Formula, Space group, Case, Functional, Remark, Result
CdPSe2S, C2/m, -, LDA, doubtful, mh* (harmonic average over directions) 0.682 m0
LaTeO4F, C2/m, -, PBEsol, doubtful, mh* (harmonic average over directions) 4.348 m0
Na2ZrCl6, R-3, "sheet, 1-layer", LDA, doubtful, mh* (harmonic average over directions) 5.491 m0
CsAuClF2, C2/m, -, SCAN+rVV10, doubtful, mh* (harmonic average over directions) 3.366 m0
Ba5SrO6, C2/m, -, r²SCAN, -, mh* (harmonic average over directions) 1.044 m0
SrCa5Ga4P8, C2, -, r²SCAN+D3(BJ), -, mh* (harmonic average over directions) 0.332 m0
MgAlGaSe2Te2, C2, -, MS2, doubtful, mh* (harmonic average over directions) 0.399 m0
FrLuSe2, R-3m, -, optB86b-vdW, -, mh* (harmonic average over directions) 0.393 m0
Hf3TiS8, R-3m, -, rVV10, -, mh* (harmonic average over directions) 0.701 m0; arithmetic mean of the Voigt and Reuss shear moduli 18.56 GPa; Hill Young's modulus EH 48.09 GPa; C11 136.2 GPa; C12 27.86 GPa
BaSr3Sb2O, I4mm, -, r²SCAN+D4, -, mh* (harmonic average over directions) 0.293 m0
ScSb3Se4S2, Pm, -, r²SCAN+D3(BJ), -, mh* (harmonic average over directions) 0.385 m0
BaPtO3, C2/m, -, r²SCAN, doubtful, mh* (harmonic average over directions) 2.087 m0